DFT results

crystal; symmetry; system; theory; remark; total energy with respect to the ferromagnetically initialized calculation [meV per Cr atom]
CrBO3; R-3c; no spin; PW91; doubtful: it includes the strain energy of another functional's geometry; 1708